1. Ir₂HgGa (space group No. 221): PBEsol (remark: doubtful) R(589 nm) 50.31 %, RI at 589 nm 2.889, extinction coefficient at 589 nm 2.852, extinction coefficient at 193 nm 2.197
2. Mg₂LaWO₆ (space group No. 146): r2SCAN formation energy from the elements -2.89 eV atom⁻¹
3. Ba₃Ta₂CrO₉ (space group No. 164): MN12-SX net magnetization 0.13 μB per atom
4. Y₂AuAg₃ (space group No. 99): HSE06 average volume per atom 21.3 Å³ per atom
5. Cs₄PtO₄ (space group No. 12): SevenNet-0 (machine-learned potential) (remark: without LO-TO splitting) highest Γ-point phonon frequency 561 cm⁻¹
6. Sr₂PtLi (space group No. 160): r2SCAN theoretical density 4.780 g/cm3, avg. NN distance r_NN 2.882 angstrom, a 4.404 angstrom, lattice parameter c 23.41 angstrom, average of the 3 shortest interatomic distances from the Li site 2.542 angstrom
7. La₄FeCuCo₂Ge₈ (space group No. 8), -1.5% biaxial strain in the (001) plane: r2SCAN+SOC mean density of states in a window of roughly ±0.4 eV centred on E_F 0.497 states/eV per atom
8. 9R-barium ruthenate, +1.5% uniaxial strain along [1-100], other dimensions held: r2SCAN avg. NN distance r_NN 2.172 angstrom, shortest O–X distance (X in the first shell) 1.979 angstrom, first-shell O bond distance (max.) 2.011 angstrom
9. CsPo (space group No. 55): PBEsol bulk elastic modulus 14 GPa
10. iron digermanide (FeGe₂) (space group No. 140), +3% uniaxial strain along [100]: BEEF-vdW (remark: doubtful: the average over energy may be far from the value at the Fermi level itself, and can even change the other way) mean density of states in a window of roughly ±0.2 eV centred on E_F 0.480 states/eV per atom
11. ZrMo₂SiC₄ (space group No. 156), -0.5% biaxial strain in the (11-20) plane: PBEsol mean density of states in a window of roughly ±0.2 eV centred on E_F 0.338 states/eV per atom, strain energy per atom 0.582 meV per atom, mean biaxial stress (tension positive) -1.401 GPa
12. Hf4NbCN4 (space group R3m): MACE-MPA-0 (machine-learned potential) shear modulus (VRH average) 143.0 GPa, polycrystalline Young's modulus (Hill) 365.9 GPa, c11 456.7 GPa, c12 179.4 GPa, c13 192.9 GPa, c33 442.8 GPa
13. Fe₆AlSi (space group No. 187): MS2 (remark: doubtful: it includes the strain energy of another functional's geometry) formation energy from the elements -0.16 eV atom⁻¹
14. Co₈Fe₄Si₃Ge (space group No. 221): r2SCAN-L average volume per atom 11.2 Å³ per atom
15. C2H9N4O4As (space group Cc): rVV10 formation energy from the elements -0.60 eV atom⁻¹
16. MoPd7 (space group I4/mmm), -0.75% biaxial strain in the (100) plane: r2SCAN mean density of states in a window of roughly ±0.2 eV centred on E_F 0.837 states/eV per atom, strain energy per atom 1.307 meV per atom, mean biaxial stress (tension positive) -1.896 GPa